- Y(EtCp)3 adsorbed on hydroxylated α-Al2O3(0001), with 15.3 bridging OH per nm², coverage 0.73 per nm², intact: RPBE-D3//r2SCAN+rVV10 (remark: not checked against measurements) adsorption energy E_ads (negative = exothermic) -1.14 eV
- NH3(ads) on C6H6-precovered Mo(110) with a C6H6 areal density of 1.7 × 10^14 cm⁻², 1.75 nm² cell: RPBE//rev-vdW-DF2 (remark: the same calculation in rev-vdW-DF2 missed its lab check on clean surfaces) E_ads (negative if bound) -0.19 eV
- H2O adsorbed on α-quartz SiO2(10-10) with 7.6 vicinal silanols per nm², coverage 0.76 per nm², intact: r2SCAN+rVV10 (remark: this method missed its lab check) adsorption energy E_ads (negative = exothermic) -0.65 eV
- SiBr4 adsorbate on a hydroxylated monoclinic HfO2(-111) surface with terminal and bridging OH coverages of 2.3 and 2.3 per nm², respectively, coverage 0.76 per nm², intact: rev-vdW-DF2//r2SCAN+rVV10 (remark: not checked against measurements; partly dissociated, with a bond stretched by over 18%; distant slab atoms move, so it may depend on the cell's size; at best metastable, as a reacted form is lower in r2SCAN+rVV10) adsorption energy E_ads (negative = exothermic) -1.25 eV
- SiH3 adsorption on Si(100)-2×1 with a single H on each atom of every dimer, coverage 0.85 per nm², intact: rev-vdW-DF2//r2SCAN+rVV10 (remark: not checked against measurements; a bond of the surface opens) adsorption energy E_ads (negative = exothermic) -0.76 eV